Computed values

Compound	System	Theory	Remark	Result
fluorinated α-Al2O3(0001), with 10.2 F per nm²	reaction Al* + 3 F* + SiCl4(g) → Al vacancy + AlF2Cl(g) + SiFCl3(g) at a top Al atom (originally bonded to 3 F and 3 O), in a rebuilt form of the surface, 1.37 nm² cell	rev-vdW-DF2//r²SCAN+rVV10	r2SCAN+rVV10 missed its lab check on which materials etch; the surface has many rebuilt forms, and lower ones may exist	overall reaction energy per atom removed 3.84 eV
amorphous In-Ga-Zn oxide (In:Ga:Zn = 1:1:2)	metal atom (of those within 4 Å) whose 1s level changes most at an O vacancy (charge +2)	LAK ΔSCF on r²SCAN geometries	not checked against measurements; a learned potential made the glass; without the cell's charged background, about 0.2 eV higher per unit of positive charge; some sites aren't minima in HSE06; most sites include a lasting rearrangement of the glass	core-level Ga 2p binding-energy shift (relative to its element's mean in the defect-free film, mean over 6 sites where that is Ga) 0.54 eV; core-level Ga 2p binding-energy shift (relative to its element's mean in the defect-free film, lowest of 6 sites where that is Ga) 0.26 eV; core-level Ga 2p binding-energy shift (relative to its element's mean in the defect-free film, highest of 6 sites where that is Ga) 1.03 eV
Ga-site vacancy close to the interface of SiO₂ on the polar GaN faces	3.3 Å from interface 1 on the GaN side, GaN (0001) (Ga face) meets SiO₂, 4 N bonded site, E_F − E_VBM(GaN) = 0, elemental reference α-Ga	DFT (r2SCAN)	one site in one model; the defect moves or rebonds away from this site; not checked against measurements	formation energy (charge +3) 6.62 eV; formation energy (charge +2) 6.99 eV
polar orthorhombic (Pca21) ZrO2 with Ca on 6.25% of the cation sites and compensating vacancies on 3.12% of the O sites	(111) film at 0% biaxial strain, one quasi-random Zr30Ca2O62 cell	DFT-PBEsol	not checked against measurements; the polar phase is strongly distorted	mean static permittivity (at fixed strain) 32.4; static permittivity normal to the film (at fixed strain) 34.3; mean optical permittivity 5.37; static permittivity along the long axis a (at fixed strain) 24.7; static permittivity along b (at fixed strain) 32.0; static permittivity along the polar axis c (at fixed strain) 40.6
GaN(0001), with three Cl for every four top Ga atoms	one impact of a neutral 15 eV Ar atom, incident along the normal, aimed at a point 0.1 Å from the highest Ga atom, on a line that passes 1.78 Å from Cl 1.8 Å above the top and 1.85 Å from Cl 1.8 Å above the top, slab at 0 K, at the moment of the greatest force on the projectile	DFT (r2SCAN)	not checked against measurements; one trajectory, not a mean	potential energy (relative to the slab at rest and the projectile far away) 5.72 eV
amorphous Ga-Zn-O with Ga:Zn = 2:1	Ga atom (bonded to 5 O; 3.58 Å from the defect) at an O vacancy (charge +2; the missing O was bonded to 2 Ga and 1 Zn; nearest metals Zn at 1.9 Å, Ga at 1.9 Å, Ga at 3.0 Å, Zn at 3.3 Å and Ga at 3.5 Å)	HSE06 on r²SCAN geometries	such values missed their lab check; a learned potential made the glass	quadrupole coupling C_Q of ⁷¹Ga 14.7 MHz
a bilayer of GaSe-type Ga2SSe (Se-Ga-Ga-S from the bottom) on GaSe in AbbA CbbC stacking	sites lettered from the bottom, anions in capitals, strained to a common lattice	HSE06 on r²SCAN+rVV10 geometries	not checked against measurements	valence band maximum relative to the vacuum above (at 0.17 of the way from Γ to K) -6.266 eV; share of the valence band maximum on layer 1 from the bottom 50 %; share of the valence band maximum on layer 2 from the bottom 50 %; conduction band minimum relative to the vacuum above (at Γ) -3.699 eV; share of the conduction band minimum on layer 1 from the bottom 22 %; share of the conduction band minimum on layer 2 from the bottom 78 %
m-hafnium(IV) oxide	Hᵢ–W_Hf, charge +1, spin 1, about C1 symmetry, nucleus: O with 1 W at 2.12 Å and 3 Hf at 2.15 to 2.27 Å, 2.12 Å from the atom with the most spin	hybrid DFT (HSE06)	-	principal ¹⁷O hyperfine value (smallest in size) 0.26 MHz; principal ¹⁷O hyperfine value (middle in size) 4.25 MHz; principal ¹⁷O hyperfine value (largest in size) -6.09 MHz; core-polarization part of the isotropic ¹⁷O hyperfine coupling 1.65 MHz
interstitial H in amorphous In-Hf oxide (In:Hf = 5:1)	mean over samples	HSE06 (relaxed in HSE06) + transition-state theory with r²SCAN prefactors	a learned potential made the glass; the activation energy is too high, to judge by measurements on In-Ga-Zn oxides	activation energy of the defect's diffusivity (charge +1, 100 to 400 °C) 1.25 eV
P_S in free-standing monolayer 2H-MoS₂ under 2% biaxial compressive strain	-	hybrid DFT (HSE06)	depends on the cell's size; such values missed their lab check	transition level above valence band (+1/0) -0.22 eV; transition level below conduction band (+1/0) 2.72 eV; transition level relative to the vacuum level (+1/0) -6.50 eV
aqueous-phase oxidation of the germanium–silicon bond in GeH₃-SiH₃ (a model cluster for SiGe) using H₂O₂ as the oxidant along with NH₃	alternative pathway (not the lowest found), one-step oxidation, +3 explicit H2O, 1 M etchant preassociated	r²SCAN-D4/SMD//B3LYP-D4	this method missed its lab check; ωB97M-V's barriers for Ge and SiGe are far above those from measured etch rates	Gibbs energy barrier at 25 °C (largest rise from the reactants or any minimum reached first) 53.0 kJ/mol
gas-phase PF₃⁺ formation via e⁻ + Ru(PF₃)₅ → Ru(PF₃)₄ + PF₃⁺ + 2e⁻	-	B2GP-PLYP-D3(BJ)//ωB97X-D3(BJ)	not checked against measurements	thermochemical threshold energy at 0 K 13.30 eV
surface reaction cyclo[C(CH₃)(SiCl)CHCHCHCH]* -> cyclo[C(CH₃)(Si)CHCHCHCH]* + Cl* on Si-terminated ZrSi₂(021) (cell setting with c < a < b)	-	harmonic transition-state theory on RPBE//rev-vdW-DF2	-	log10 of the forward rate constant in s⁻¹ (200 °C) 12.2; log10 of the forward rate constant in s⁻¹ (300 °C) 12.5; log10 of the forward rate constant in s⁻¹ (400 °C) 12.7; log10 of the backward rate constant in s⁻¹ (300 °C, per site at unit coverages) 1.8
bare Ga₂O₃(010) in its β phase	ordered monolayer of the phosphonic acid C10H6F17O3P (R-PO(OH)2 → RPO3H* + H*, R = 1H,1H,2H,2H-perfluorodecyl, H* on a surface anion), molecules packed at 2.91 per nm², 2 to a cell	optB88-vdW on rev-vdW-DF2 geometries	not checked against measurements; the uncoated surface has a lower, rebuilt form; protons moved, so the layer isn't quite the equation's product; includes a rearrangement of the surface	reaction energy per molecule (from the uncoated surface and the gas, negative if favourable) -5.00 eV
reaction NiCp(NO)* → Ni(cyclo[CCHCHCHCH])(NO)* + H* on Ni/Si-terminated NiSi(111) precovered with 1.9 (Cp) per nm²	surface cell area 1.54 nm²	optB88-vdW//rev-vdW-DF2	the same calculation in rev-vdW-DF2 missed its lab check on clean surfaces' barriers	activation barrier from the adsorbed reactant 1.47 eV; energy of the transition state relative to the gas-phase reactant -1.31 eV
interstitial hydrogen in amorphous indium zinc oxide (In:Zn = 1:5)	Fermi level at the conduction band edge, relative to ½H₂	DFT (r2SCAN)	a learned potential made the glass; not checked against measurements; some of its traps are shallow in r2SCAN, and may ionise in a larger cell	standard deviation over sites of the formation energy (charge -1) 0.34 eV
aqueous cleavage of the Si-O bond of SiF2-O in the ring SiF2O(SiH2O) (a cluster model of strained SiO2) by F⁻	associative attack at 1 molar etchant, with 3 more water molecules included explicitly	DLPNO-CCSD(T)/CBS//B3LYP-D4 plus ωB97M-V/SMD solvation	this method missed its lab check; rough, as its top isn't a saddle	Gibbs energy barrier at 25 °C (largest rise from the reactants or any minimum reached first) 36.5 kJ/mol; log10 of the Eyring rate per bond in s⁻¹ (25 °C, 1 mol/L of etchant) 6.4
amorphous In2O3	O atom (bonded to 3 In; 3.70 Å from the defect) at interstitial H (charge +1; as a hydroxyl; nearest metals In at 2.6 Å, In at 2.6 Å, In at 2.6 Å, In at 2.7 Å and In at 2.8 Å)	LAK on r²SCAN geometries	such values missed their lab check; a learned potential made the glass	quadrupole coupling C_Q of ¹⁷O 4.24 MHz
amorphous In-Zn oxide (In:Zn = 5:1)	O atom (bonded to 3 In and 1 Zn; 3.70 Å from the defect) at an O vacancy (charge +2; the missing O was bonded to 2 In and 2 Zn; nearest metals Zn at 2.3 Å, In at 2.4 Å, In at 2.4 Å, Zn at 2.7 Å and In at 3.8 Å)	DFT (r2SCAN)	such values missed their lab check; a learned potential made the glass; the sign means little, as η is near 1	quadrupole coupling C_Q of ¹⁷O -3.06 MHz; field-gradient asymmetry η 0.90
MoCl₅* on Mo₃Si(110) (Si-terminated) with 7.4 Cl per nm² pre-adsorbed	surface cell area 1.35 nm²	rev-vdW-DF2	a rough estimate, and no saddle; the path's top lies elsewhere	energy to press the molecule through the layer, relative to the gas 1.40 eV
amorphous In-Ga-O with In:Ga = 2:1	Ga atom (bonded to 5 O at 1.85 to 2.07 Å), defect-free, melt-quenched sample 5	r²SCAN with semicore states	such values missed their lab check; a learned potential made the glass	quadrupole coupling C_Q of ⁷¹Ga 14.3 MHz
amorphous oxide with a metal composition of In:Ga:Zn = 1:4:1	metal with a share of the trapped electrons at an O vacancy (charge 0)	LAK ΔSCF on r²SCAN geometries	not checked against measurements; a learned potential made the glass; some sites may ionize in a larger cell; some sites include a lasting rearrangement of the glass	core-level In 3d binding-energy shift (relative to its element's mean in the defect-free film, mean over 10 sites where that is In) -0.28 eV; core-level In 3d binding-energy shift (relative to its element's mean in the defect-free film, lowest of 10 sites where that is In) -1.15 eV; core-level In 3d binding-energy shift (relative to its element's mean in the defect-free film, highest of 10 sites where that is In) 0.14 eV; scatter (1σ) of the core-level In 3d binding-energy shift (over 10 sites where that is In) 0.39 eV
vacuum-separated Hf₀.₅Zr₀.₅O₂ (111) slab containing 6 cation layers and constructed from the monoclinic structure (space group P21/c)	Hf and Zr in alternate planes, bare, doped with 1 Ti for Hf per 49 Å² cell, dopants in the outermost cation layer	PBEsol on r²SCAN+rVV10 geometries	not checked against measurements	solution energy (taking up rutile TiO2 and giving off monoclinic HfO2) -0.126 eV per Ti; change on doping in the vacuum-level step (face near the dopants minus far face) 0.23 eV
α-quartz SiO2(0001) with 9.7 geminal silanols per nm², after 9.7 exchanges per nm² of OH for F	one impact of a neutral 50 eV Ar atom, incident along the normal, on a line that passes 1.19 Å from F 1.3 Å above the top and 1.39 Å from Si at the top, slab at 0 K	r²SCAN molecular dynamics	not checked against measurements; one trajectory, not a mean	number of the slab's bonds left broken (between the atoms that remain, after relaxing) 1; number of new bonds in the slab (between the atoms that remain, after relaxing) 2
adsorbate-free MgO(100)	reaction MgCl2(PEt3)* + 2 H* (on O) → Mg vacancy holding 2 H + MgCl2(PEt3)(g) at a top Mg atom (originally bonded to 5 O), 1.41 nm² surface cell	ωB97M-V//r²SCAN+rVV10	not checked against measurements; a state may be metastable	desorption energy of the etch product 3.15 eV
reaction Al(iPr-amd)(CH3)2* → Al(CH3)2* + iPr-amd* on Al/Cu-terminated θ-CuAl2(101)	iPr-amd: N,N'-diisopropylacetamidinate	optB88-vdW//rev-vdW-DF2	this method puts whole depositions too far uphill	reaction energy (each species adsorbed separately) 0.05 eV
clean (0001) surface of cobalt	surface Co atom (bonded to 9 Co, and to Si and I of the adsorbate; 0.1 Å above the adsorbate-free surface's top heavy atom; one of 2 alike) beside reacted SiI4 (split into Si (on Co) and 4 × I (on Co)), surface concentration Γ = 1.19 nm⁻²	PBEsol ΔSCF on r²SCAN+rVV10 geometries	its lab check passed, but had no case like this; its calibration, in a metal, may not carry over; other products may be lower; about the mean of a spin-split line	core-level Co 2p3/2 binding energy (from the Fermi level, calibrated to one measured line) 778.17 eV
Co(CH3N(CH2)CH2CH2N(CH3)CH3) adsorbed on Al/Co-terminated CoAl(110) precovered with 2.2 I per nm²	0.91 nm² cell	rev-vdW-DF2	-	shortest bond from adsorbate Co to surface Co 2.32 Å; shortest bond from adsorbate Co to surface Al 2.39 Å; shortest bond from adsorbate C to surface Co 2.07 Å; shortest bond from adsorbate C to surface Al 2.48 Å; shortest bond from adsorbate H to surface Co 1.75 Å; C-H bond length within the adsorbate 1.17 Å
PtS₂-supported PtSSe layer (S-Pt-Se bottom to top) under the AbC AcB → AbC BaC sliding transition	atomic planes listed from the bottom, A/B/C for anions, layers strained to share one in-plane unit cell	r²SCAN+rVV10	not checked against measurements	lattice constant 3.565 Å; biaxial strain of the PtS2 layer 1.06 %; biaxial strain of the PtSSe (S-Pt-Se from the bottom) layer -1.16 %; magnitude of the electrostatic potential step across a lone PtSSe layer on this lattice 0.736 V; change in the electrostatic potential step (vacuum above minus below) -194.5 mV; switchable 2D polarization (half the magnitude of the change in the vertical dipole per area) 0.861 pC/m
W substituting for Al at the Σ5 (210)[001] symmetric tilt grain boundary in RuAl with the CsCl structure	Al substitutional site, 2.1 Å off the boundary plane, 1 solute/1.19 nm²	DFT (r2SCAN)	not checked against measurements	segregation energy from a substitutional site in bulk RuAl (negative if bound) 0.56 eV
clean (110) surface of W	reaction Et* → CH2=CH2* + H* (ligand's decomposition on a metal; following C2H6 → Et* + H), 1.13 nm² surface cell	r²SCAN+rVV10	-	zero-point correction to the activation barrier -0.13 eV; zero-point correction to the reaction energy -0.12 eV
4H-carborundum	Cᵢ–Mg_Si, Si k-site, spin moment 1 μB at q = +1, 0 μB at q = 0, not the ground-state structure at q = +1 but a metastable one	DD-r²SCAN	such barriers missed their lab check, and real ones can be far lower	Marcus capture barrier (hole capture at charge 0) 0.00 eV